At the HSE06 on r2SCAN geometries level, a Zn atom (bonded to 3 O and 1 H; to 4 O without the defect; 1.74 Å from the defect) at an O vacancy holding two H (charge +2; as one H on metal and a hydroxyl; the missing O was bonded to 4 Zn; nearest metals Zn at 1.9 Å, Zn at 2.0 Å, Zn at 2.4 Å, Zn at 2.7 Å and Zn at 3.5 Å) in amorphous Ga-Zn oxide (Ga:Zn = 1:5) (remark: such values missed their lab check; a learned potential made the glass) shows a quadrupole coupling C_Q of ⁶⁷Zn of 22.5 MHz.
According to DFT (r2SCAN), a Zn atom (bonded to 4 O; 3.85 Å from the defect) at an O vacancy holding two H (charge 0; as two H on metals; the missing O was bonded to 2 In and 2 Zn; nearest metals Zn at 1.9 Å, In at 2.4 Å, Zn at 2.6 Å, In at 2.8 Å and Zn at 3.0 Å) in amorphous In-Zn-O with In:Zn = 1:2 (remark: such values missed their lab check; a learned potential made the glass) has a quadrupole coupling C_Q of ⁶⁷Zn of 27.7 MHz and a field-gradient asymmetry η of 0.15.
At the LAK on r2SCAN geometries level, a Zn atom (bonded to 3 O; to 4 O without the defect; 1.67 Å from the defect) at an O vacancy holding one H (charge -1; as H on metal; the missing O was bonded to 2 In and 2 Zn; nearest metals Zn at 1.7 Å, In at 1.8 Å, Zn at 2.0 Å, In at 2.4 Å and In at 3.5 Å) in amorphous InGaZnO_x (In/Ga/Zn molar ratio 2/1/3) (remark: such values missed their lab check; a learned potential made the glass; it may ionize in a larger cell; metals trap two of the electrons, and in HSE06 such forms are almost never as stable as charge +1) shows a quadrupole coupling C_Q of ⁶⁷Zn of -13.3 MHz.
At the LAK on r2SCAN geometries level, a Zn atom (bonded to 3 O; to 4 O without the defect; 2.31 Å from the defect) at an O vacancy (charge 0; the missing O was bonded to 2 In and 1 Zn; nearest metals In at 1.9 Å, Zn at 2.3 Å, Zn at 2.6 Å, In at 2.7 Å and Zn at 3.2 Å) in amorphous InGaZnO_x (In/Ga/Zn molar ratio 2/1/2) (remark: such values missed their lab check; a learned potential made the glass; it may ionize in a larger cell) shows a quadrupole coupling C_Q of ⁶⁷Zn of 49.3 MHz.